Compound	System	Theory	Remark	Result
hydroxylated alpha-Al₂O₃ (0001) surface with 15.3 bridging OH groups per square nanometre	reaction O-MoCl4* + H2O → O-MoCl3(OH)* + HCl (co-reactant's ligand exchange; following O-H* + MoCl5 → O-MoCl4* + HCl; the grafted Mo is bonded to one O of the surface), 1.37 nm² supercell	transition-state theory on ωB97M-V//r2SCAN+rVV10	r2SCAN+rVV10 missed its lab check on barriers; the products lie above the transition state	log10 of the rate constant of crossing the barrier in s⁻¹ (from the adsorbed state, 300 °C) 4.6; log10 of the rate constant of crossing the barrier in s⁻¹ (from the adsorbed state, 400 °C) 5.7
gaseous MoClBr	name: bromochloromolybdenum	ωB97M-V//ωB97X-D3(BJ)	-	change in the cation's energy on relaxing from the neutral's geometry -0.19 eV; change in the anion's energy on relaxing from the neutral's geometry -0.67 eV
elementary step MoO(C₆H₆)* → Mo(C₆H₆)* + O* on O-covered Mo(110) with 10.7 preadsorbed O atoms per nm²	supercell area of 1.12 nm²	r2SCAN+rVV10//rev-vdW-DF2	the same calculation in rev-vdW-DF2 missed its lab check on clean surfaces' barriers; the layer has a lower arrangement that the search missed; the barrier may be far too high, as the path may not begin at the reactant's lowest pose; the layer rearranges into a higher form than its reference, and a lower one may exist; only an estimate, as no saddle converged; it binds differently on the clean surface	energy of the transition state less that on the clean surface, both relative to the gas 2.10 eV
(2×1)-reconstructed Si(100) surface with each dimer atom capped by a single H	band of the umbrella of CH3 bonded to N (3 modes per cell) at the reacting site after the step Si-H* + Hf(NEtMe)4 → Si-Hf(NEtMe)3* + HNEtMe, 1.2 nm² surface cell	r2SCAN+rVV10	the product may have lower forms	share of the named motion in the band 80 %